DFT (PBEsol) gives WO3 in Pm-3m a shear sound speed (polycrystalline) of 4.333 km/s and a ΘD (elastic) of 600.1 K. In the lab, WO3 (phase not stated) shows a Debye temperature of 380 K (1 to 55 K, calorimetric, heat capacity).
HSE06@PBE gives zinc-blende GaAs in F-43m (+2% uniaxial strain along [111]) a calculated E_gap of 1.1 eV. As measured, unstrained GaAs (zincblende, F-43m) has a band gap of 1.43 eV.
HSE06@PBE predicts that W₃S₅Se in Cm, #8 (+3% isotropic strain within the (001) plane) has a calculated E_gap of 1.0 eV.
DFT (PBE) gives Zn₄S₃Te in Cm, #8 (-1% isotropic strain within the (001) plane) an atomic volume of 22 A^3/atom.
DFT (PBEsol) predicts that AuBiS2 in P-6m2 (remark: doubtful) has an atomic volume of 28 A^3/atom.
revTPSS predicts that SnGe₂Si in Cm, #8 (R3m ordering, 25% unlike pairs) (remark: doubtful: it includes the strain energy of another functional's geometry) has an energy difference ΔE with respect to the Cm arrangement having 62% dissimilar-atom pairs of 19.45 meV/atom.
PET-OMat-S (machine-learned potential) predicts that Sn₃Ge₄Si₃ in R3m, #160 has a lowest zone-center optical phonon frequency (negative if imaginary) of 38.12 cm-1.
MACE-MPA-0 (machine-learned potential) gives CoCuAl in I4mm, #107 an atomic volume of 12 A^3/atom.